DFT results

Hf2TiSnB4 (P-6m2) was studied in r2SCAN meta-GGA, where its net magnetization equals 0.00 μB per atom.

Within r2SCAN meta-GGA, MgNbB4 (Immm) is found to have a net magnetization of 0.00 μB per atom.